Relaxed structures from a DFT study of Ge on As's site at the As core of the perfect 60° dislocation in GaAs (F-43m)

They can include metastable forms and reference structures, such as a clean host or a free molecule. Learned potentials proposed many of the starting structures, and made any amorphous part.

The defect in the dipole's cell (As287Ga288Ge, charge -1), relaxed in r2SCAN:
576
Lattice="18.9511 -19.7375 -0.8986 22.6495 19.7375 0.508 0 0 16.0337" pbc="T T T"
As 24.818 -0.43 -0.22
As 23.014 -3.706 0.013
Ga 18.345 -2.876 0.001
Ga 25.322 -2.868 0.013
Ga 23.181 -6.169 0.141
As 16.107 -3.748 0.087
Ga 11.604 -3.052 0.128
As 20.645 -16.858 0.203
Ga 23.019 -16.019 0.208
As 23.188 -13.554 0.234
As 25.605 -10.268 0.233
Ga 20.927 -9.451 0.217
As 20.873 -6.99 0.158
As 27.957 -6.913 0.21
Ga 16.268 -6.195 0.214
As 30.343 -3.431 0.184
Ga 16.126 -16.043 0.26
As 16.281 -13.59 0.317
Ga 25.549 -12.755 0.262
Ga 18.58 -12.741 0.258
As 18.624 -10.285 0.258
Ga 27.951 -9.427 0.282
Ga 30.301 -5.978 0.286
Ga 14.078 -9.514 0.378
As 14.028 -7.097 0.377
As 11.787 -10.302 0.502
Ga 32.879 -2.737 0.5
Ga 9.471 -6.365 0.597
As 7.16 -7.052 0.708
As 9.452 -3.971 0.701
As 40.435 -0.437 0.657
As 33.521 -0.318 0.724
Ga 35.925 0.439 0.676
As 36.468 2.864 0.83
Ga 5.166 -2.852 0.871
Ga 1.198 0.444 1.047
Ga 32.134 3.957 1.007
Ga 34.442 7.028 0.954
As 5.734 -0.431 1.067
Ga 8.152 0.399 1.125
As 8.831 2.787 1.148
As 32.129 6.349 1.059
As 29.897 3.108 1.161
Ga 27.562 7.075 1.249
Ga 29.813 10.275 1.156
Ga 11.367 3.524 1.349
As 11.317 6.049 1.283
As 13.662 9.464 1.291
As 27.52 9.496 1.259
Ga 25.329 13.591 1.34
Ga 25.451 3.742 1.417
As 18.413 6.162 1.426
As 25.314 6.188 1.358
Ga 13.663 6.951 1.356
Ga 20.718 6.988 1.416
As 20.673 9.449 1.385
Ga 16.008 10.285 1.363
Ga 22.976 10.284 1.356
As 23.028 12.74 1.381
As 16.067 12.768 1.362
Ga 18.426 13.563 1.402
As 25.501 16.045 1.417
As 16.267 2.858 1.502
As 23.214 2.863 1.518
Ga 18.572 3.698 1.518
As 18.627 16.024 1.459
Ga 20.996 16.866 1.467
As 14.4 -0.505 1.591
Ga 16.653 0.409 1.676
Ga 23.622 0.423 1.746
As 21.365 -0.437 1.769
As 28.269 -0.355 1.783
As 19.519 -3.713 2.026
Ga 14.902 -2.919 2.046
Ga 21.797 -2.877 1.989
Ga 30.279 0.883 2.04
As 26.604 -3.651 2.06
Ga 28.953 -2.762 2.124
As 17.206 -16.888 2.25
Ga 19.536 -16.023 2.216
Ga 22.039 -12.731 2.239
As 22.093 -10.266 2.224
Ga 24.423 -9.449 2.228
As 17.42 -7.01 2.219
As 24.388 -6.974 2.162
Ga 19.699 -6.168 2.154
Ga 26.715 -6.129 2.19
As 12.686 -3.787 2.232
As 19.711 -13.564 2.255
Ga 15.183 -12.747 2.336
As 29.119 -10.3 2.308
Ga 17.483 -9.459 2.266
As 31.479 -6.877 2.32
Ga 12.846 -6.219 2.345
As 15.207 -10.314 2.364
Ga 10.638 -9.518 2.522
Ga 33.857 -6.114 2.462
As 34.024 -3.635 2.509
As 10.607 -7.113 2.575
Ga 36.455 -2.862 2.571
Ga 6.077 -6.208 2.742
As 36.987 -0.434 2.671
Ga 39.362 0.415 2.672
As 6.169 -3.774 2.841
Ga 8.47 -3.091 2.772
Ga 32.573 0.716 2.767
Ga 35.461 3.777 2.854
As 35.54 6.202 2.936
As 2.286 -0.413 3.038
As 33.17 3.075 2.978
As 9.086 -0.729 3.085
Ga 4.662 0.441 3.073
As 5.208 2.869 3.104
Ga 30.995 7.113 3.086
As 30.965 9.518 3.138
Ga 7.649 3.638 3.156
Ga 28.766 3.905 3.18
As 7.761 6.125 3.173
As 28.716 6.315 3.236
Ga 10.136 6.919 3.267
Ga 12.49 10.337 3.277
Ga 26.395 10.308 3.28
As 26.428 12.745 3.324
As 12.685 2.736 3.369
As 26.599 2.916 3.426
As 14.886 6.14 3.382
As 21.886 6.162 3.424
Ga 17.215 6.979 3.417
Ga 24.165 7.008 3.367
As 17.185 9.452 3.374
As 24.115 9.458 3.351
Ga 19.513 10.27 3.39
As 19.575 12.733 3.402
Ga 21.902 13.567 3.396
Ga 24.432 16.893 3.439
Ga 13.175 0.279 3.52
As 19.771 2.863 3.544
Ga 15.003 3.662 3.467
Ga 22.046 3.706 3.508
As 22.101 16.024 3.459
As 17.876 -0.435 3.729
Ga 20.146 0.415 3.726
Ga 27.045 0.498 3.738
As 24.818 -0.427 3.79
As 23.013 -3.704 4.02
Ga 18.317 -2.871 3.996
Ga 25.321 -2.865 4.022
Ga 23.181 -6.166 4.149
As 16.073 -3.74 4.073
As 20.649 -16.86 4.21
Ga 23.025 -16.025 4.213
As 23.191 -13.559 4.242
As 25.607 -10.273 4.244
Ga 20.927 -9.448 4.224
As 20.873 -6.988 4.165
As 27.957 -6.914 4.22
Ga 16.255 -6.184 4.213
As 30.341 -3.432 4.193
Ga 16.125 -16.044 4.266
As 16.282 -13.592 4.322
Ga 25.553 -12.763 4.273
Ga 18.58 -12.739 4.264
As 18.624 -10.282 4.264
Ga 27.951 -9.428 4.294
As 13.994 -7.04 4.336
Ga 30.3 -5.979 4.295
Ga 11.653 -3.03 4.337
Ga 14.06 -9.471 4.359
As 11.162 -0.656 4.404
As 11.782 -10.288 4.504
Ga 32.876 -2.737 4.508
Ga 9.471 -6.365 4.614
As 7.161 -7.049 4.724
As 9.477 -3.98 4.738
As 40.445 -0.439 4.664
As 33.519 -0.319 4.73
Ga 35.92 0.44 4.682
As 36.467 2.863 4.836
Ga 5.177 -2.857 4.876
Ga 32.135 3.962 5.014
Ga 34.442 7.04 4.958
As 5.736 -0.444 5.073
Ga 8.162 0.341 5.081
Ga 1.214 0.442 5.051
As 32.13 6.355 5.065
As 8.832 2.751 5.157
As 29.898 3.112 5.169
Ga 29.815 10.279 5.167
Ga 11.362 3.472 5.329
As 11.319 6.017 5.287
Ga 27.562 7.077 5.257
As 13.66 9.455 5.3
As 27.523 9.498 5.268
Ga 25.333 13.591 5.346
Ga 25.45 3.742 5.425
As 18.41 6.158 5.434
As 25.315 6.189 5.367
Ga 13.654 6.939 5.363
Ga 20.716 6.986 5.424
As 20.673 9.447 5.393
Ga 16.005 10.279 5.371
Ga 22.976 10.283 5.364
As 23.031 12.74 5.389
As 16.067 12.764 5.37
Ga 18.426 13.561 5.41
As 25.51 16.042 5.423
As 16.26 2.846 5.508
As 23.212 2.863 5.526
Ga 18.562 3.695 5.525
As 18.629 16.023 5.467
Ga 21 16.865 5.475
As 14.446 -0.523 5.629
Ga 16.681 0.4 5.705
As 21.348 -0.436 5.771
As 28.273 -0.354 5.789
Ga 23.609 0.422 5.75
As 19.506 -3.71 6.021
Ga 21.786 -2.876 5.991
Ga 30.281 0.886 6.046
As 26.605 -3.65 6.067
Ga 14.931 -2.923 6.077
Ga 28.954 -2.761 6.133
Ga 19.535 -16.021 6.219
Ga 22.038 -12.729 6.243
As 22.093 -10.265 6.23
Ga 24.422 -9.447 6.234
As 17.412 -7.006 6.217
As 24.388 -6.973 6.168
Ga 19.692 -6.166 6.156
Ga 26.715 -6.127 6.198
As 17.205 -16.891 6.253
As 19.71 -13.562 6.26
Ga 15.18 -12.738 6.331
As 15.198 -10.301 6.343
As 29.119 -10.314 6.316
Ga 17.479 -9.456 6.269
As 31.477 -6.882 6.328
As 12.752 -3.869 6.33
Ga 12.87 -6.282 6.376
Ga 10.637 -9.525 6.535
Ga 33.854 -6.117 6.469
As 34.02 -3.638 6.515
As 10.611 -7.124 6.59
Ga 36.45 -2.864 6.576
As 36.982 -0.435 6.674
Ga 39.354 0.415 6.67
Ga 6.074 -6.208 6.755
Ga 8.466 -3.088 6.795
Ga 32.575 0.717 6.774
As 6.165 -3.775 6.856
Ga 35.461 3.78 6.859
As 35.539 6.205 6.939
As 33.171 3.077 6.984
As 9.069 -0.726 7.14
As 2.293 -0.414 7.05
Ga 4.677 0.434 7.08
As 5.206 2.863 7.114
Ga 30.995 7.11 7.094
As 30.964 9.513 7.148
Ga 7.65 3.613 7.16
Ga 28.765 3.904 7.188
As 7.762 6.106 7.183
As 28.716 6.314 7.244
Ga 10.139 6.896 7.27
Ga 12.488 10.33 7.284
Ga 26.394 10.307 7.289
As 26.427 12.744 7.334
As 12.675 2.714 7.373
As 26.599 2.914 7.433
As 14.881 6.128 7.39
As 21.884 6.161 7.432
Ga 17.209 6.971 7.426
Ga 24.163 7.007 7.376
As 17.182 9.446 7.383
As 24.114 9.457 7.36
Ga 19.511 10.267 7.397
As 19.575 12.731 7.41
Ga 21.903 13.566 7.403
Ga 24.44 16.892 7.444
Ga 13.153 0.258 7.528
Ga 14.994 3.646 7.473
Ga 22.043 3.705 7.516
As 22.106 16.024 7.467
As 19.767 2.861 7.552
Ga 20.152 0.415 7.744
Ga 27.044 0.497 7.742
As 17.887 -0.441 7.756
As 24.817 -0.428 7.792
As 23.01 -3.704 8.022
Ga 18.335 -2.877 8.011
Ga 25.319 -2.866 8.027
As 16.096 -3.748 8.098
As 20.642 -16.858 8.214
Ga 23.016 -16.017 8.215
As 23.186 -13.553 8.246
As 25.605 -10.272 8.248
Ga 20.926 -9.449 8.229
As 20.87 -6.988 8.168
As 27.957 -6.915 8.226
Ga 16.266 -6.194 8.227
Ga 23.178 -6.167 8.154
As 30.343 -3.432 8.2
Ga 16.126 -16.044 8.268
As 16.281 -13.591 8.318
Ga 25.55 -12.76 8.273
Ga 18.579 -12.74 8.27
As 18.622 -10.283 8.267
Ga 27.951 -9.43 8.297
As 14.023 -7.097 8.349
Ga 30.3 -5.98 8.302
Ga 14.075 -9.515 8.368
Ga 11.65 -3.059 8.363
As 11.784 -10.3 8.513
Ga 32.877 -2.737 8.516
As 11.157 -0.688 8.451
Ga 9.472 -6.38 8.628
As 7.16 -7.057 8.734
As 40.426 -0.438 8.664
As 33.522 -0.318 8.738
Ga 35.924 0.44 8.689
As 9.472 -3.995 8.755
As 36.468 2.864 8.842
Ga 5.173 -2.858 8.89
Ga 1.183 0.447 9.042
Ga 32.135 3.957 9.021
Ga 34.442 7.031 8.967
As 5.727 -0.445 9.102
Ga 8.166 0.328 9.143
As 32.129 6.349 9.073
As 8.822 2.741 9.181
As 29.898 3.107 9.176
Ga 29.813 10.272 9.176
Ga 11.35 3.447 9.336
As 11.318 6 9.299
Ga 27.562 7.075 9.266
As 13.658 9.449 9.308
As 27.521 9.495 9.277
Ga 25.451 3.741 9.433
As 18.405 6.151 9.443
As 25.314 6.188 9.375
Ga 13.651 6.93 9.37
Ga 20.712 6.982 9.432
As 20.67 9.443 9.401
Ga 16.002 10.276 9.378
Ga 22.973 10.281 9.372
As 23.028 12.737 9.398
As 16.064 12.761 9.377
Ga 18.422 13.559 9.416
Ga 25.33 13.588 9.355
As 25.507 16.04 9.434
As 16.252 2.835 9.518
As 23.214 2.862 9.533
Ga 18.558 3.687 9.534
As 18.622 16.021 9.472
Ga 20.99 16.863 9.476
As 14.415 -0.537 9.677
Ga 16.664 0.387 9.722
As 21.365 -0.438 9.778
As 28.269 -0.356 9.796
Ga 23.621 0.422 9.757
As 19.521 -3.715 10.034
Ga 21.798 -2.879 10.001
As 26.603 -3.652 10.073
Ga 14.946 -2.933 10.098
Ga 28.952 -2.763 10.139
Ga 30.28 0.881 10.052
Ga 19.534 -16.023 10.228
As 22.09 -10.265 10.238
Ga 24.42 -9.448 10.24
As 17.423 -7.014 10.229
As 24.386 -6.973 10.175
Ga 19.701 -6.17 10.166
Ga 26.714 -6.129 10.204
As 17.202 -16.885 10.263
As 19.708 -13.563 10.269
Ga 15.187 -12.76 10.339
Ga 22.036 -12.73 10.252
As 29.118 -10.31 10.32
Ga 17.485 -9.464 10.278
As 31.477 -6.881 10.335
As 12.788 -3.946 10.302
As 15.212 -10.331 10.352
Ga 12.884 -6.351 10.371
Ga 10.636 -9.543 10.544
Ga 33.855 -6.115 10.477
As 34.022 -3.637 10.524
As 10.61 -7.145 10.601
Ga 36.453 -2.862 10.585
As 36.985 -0.433 10.684
Ga 39.359 0.418 10.683
Ga 6.073 -6.216 10.764
Ga 8.47 -3.114 10.818
Ga 32.574 0.714 10.781
As 6.163 -3.781 10.868
Ga 35.461 3.775 10.868
As 35.54 6.199 10.948
As 2.238 -0.412 11.042
As 33.17 3.073 10.993
Ga 4.59 0.456 11.051
As 5.19 2.871 11.114
Ga 30.993 7.101 11.102
As 9.044 -0.749 11.246
Ga 7.635 3.633 11.166
Ga 28.765 3.899 11.196
As 7.755 6.12 11.186
As 30.962 9.503 11.156
As 28.713 6.308 11.252
Ga 10.134 6.903 11.27
Ga 12.488 10.332 11.29
Ga 26.393 10.304 11.297
As 26.424 12.741 11.343
As 12.665 2.708 11.407
As 26.598 2.911 11.441
As 14.878 6.123 11.399
As 21.885 6.161 11.44
Ga 17.208 6.968 11.434
Ga 24.164 7.006 11.383
As 17.179 9.443 11.39
As 24.113 9.456 11.367
Ga 19.508 10.264 11.405
As 19.569 12.728 11.417
Ga 21.894 13.563 11.41
Ga 24.413 16.89 11.442
Ga 14.998 3.642 11.488
Ga 22.047 3.705 11.523
As 22.087 16.021 11.47
As 19.772 2.86 11.558
Ga 13.271 0.301 11.658
Ga 20.171 0.415 11.745
As 17.911 -0.443 11.753
As 24.818 -0.43 11.803
Ga 27.045 0.495 11.752
As 23.014 -3.706 12.035
Ga 18.35 -2.878 12.021
Ga 25.322 -2.868 12.037
As 16.114 -3.755 12.107
As 20.642 -16.858 12.226
Ga 23.015 -16.019 12.226
Ga 20.926 -9.45 12.241
As 20.872 -6.99 12.181
As 27.956 -6.914 12.233
Ga 16.274 -6.204 12.236
Ga 23.18 -6.168 12.164
As 30.342 -3.432 12.208
Ga 16.126 -16.043 12.283
As 16.28 -13.59 12.338
As 23.186 -13.554 12.257
Ga 25.547 -12.755 12.283
Ga 18.579 -12.742 12.281
As 18.623 -10.285 12.28
As 25.604 -10.268 12.256
Ga 27.95 -9.428 12.304
As 14.044 -7.138 12.346
Ga 30.3 -5.979 12.31
Ga 14.086 -9.548 12.372
Ga 11.701 -3.294 12.355
As 11.276 -0.906 12.422
As 11.787 -10.308 12.523
Ga 32.878 -2.737 12.524
Ga 9.463 -6.416 12.642
As 7.149 -7.074 12.742
As 40.433 -0.437 12.681
As 33.52 -0.318 12.747
Ga 35.924 0.44 12.699
As 9.456 -4.033 12.778
Ga 5.134 -2.859 12.878
As 36.468 2.864 12.853
Ga 32.134 3.954 13.03
Ga 34.442 7.023 12.976
As 5.611 -0.427 13.055
Ga 1.195 0.446 13.069
Ga 7.97 0.37 13.113
As 32.128 6.345 13.082
As 8.787 2.743 13.175
As 29.897 3.105 13.185
Ga 29.807 10.257 13.183
As 11.311 6.021 13.301
Ga 27.559 7.068 13.273
As 13.658 9.455 13.314
As 27.514 9.487 13.285
Ga 11.337 3.482 13.355
Ga 25.45 3.738 13.441
As 25.311 6.184 13.383
Ga 13.654 6.939 13.378
Ga 20.717 6.986 13.44
As 20.67 9.446 13.409
Ga 16.004 10.28 13.386
Ga 22.973 10.281 13.379
As 23.021 12.737 13.404
As 16.065 12.764 13.385
Ga 18.424 13.561 13.426
Ga 25.321 13.587 13.36
As 25.478 16.04 13.432
As 16.267 2.844 13.529
As 23.213 2.86 13.541
Ga 18.57 3.696 13.541
As 18.411 6.159 13.451
As 18.625 16.023 13.482
Ga 20.993 16.866 13.49
As 14.497 -0.506 13.73
Ga 16.735 0.401 13.727
As 21.362 -0.438 13.791
As 28.27 -0.357 13.806
Ga 23.62 0.42 13.768
As 19.522 -3.715 14.049
Ga 21.799 -2.879 14.013
As 26.604 -3.652 14.084
Ga 14.957 -2.937 14.095
Ga 28.954 -2.763 14.148
Ga 30.28 0.881 14.065
Ga 19.535 -16.023 14.241
As 22.091 -10.266 14.248
As 17.421 -7.015 14.244
As 24.387 -6.973 14.185
Ga 19.7 -6.17 14.179
Ga 26.715 -6.129 14.213
As 17.204 -16.887 14.275
As 19.709 -13.563 14.28
Ga 22.037 -12.731 14.263
As 29.118 -10.303 14.329
Ga 17.483 -9.464 14.291
Ga 24.421 -9.447 14.251
As 31.478 -6.879 14.344
As 12.848 -4.04 14.322
Ga 15.184 -12.748 14.36
As 15.205 -10.315 14.384
Ga 12.918 -6.425 14.379
Ga 33.856 -6.114 14.486
As 34.023 -3.636 14.533
Ga 10.634 -9.551 14.555
As 10.62 -7.154 14.61
Ga 36.454 -2.862 14.595
As 36.984 -0.434 14.694
Ga 39.357 0.416 14.696
Ga 6.051 -6.232 14.766
Ga 8.375 -3.109 14.798
Ga 32.575 0.715 14.792
As 6.096 -3.801 14.857
Ga 35.462 3.775 14.879
Ge 11.188 -0.871 15.005
As 33.171 3.075 15.003
As 35.54 6.2 14.96
As 8.805 -0.701 15.102
As 2.27 -0.412 15.07
Ga 4.64 0.45 15.106
As 5.196 2.873 15.13
Ga 30.992 7.099 15.112
Ga 7.634 3.64 15.17
Ga 28.764 3.898 15.205
As 7.755 6.126 15.196
As 30.96 9.5 15.165
As 28.712 6.307 15.261
Ga 10.132 6.913 15.281
Ga 12.489 10.335 15.299
Ga 26.386 10.297 15.305
As 26.407 12.731 15.348
As 12.693 2.824 15.416
As 14.895 6.16 15.405
As 21.884 6.161 15.449
Ga 17.223 6.99 15.442
Ga 24.162 7.004 15.392
As 17.188 9.46 15.399
As 24.108 9.452 15.376
Ga 19.516 10.274 15.415
As 19.575 12.736 15.427
Ga 21.901 13.568 15.421
As 26.597 2.911 15.451
Ga 15.034 3.69 15.498
Ga 22.048 3.705 15.532
As 22.097 16.025 15.484
Ga 24.427 16.893 15.463
Ga 13.164 0.414 15.588
As 19.773 2.862 15.568
As 17.913 -0.439 15.779
Ga 20.173 0.418 15.764
Ga 27.045 0.494 15.761
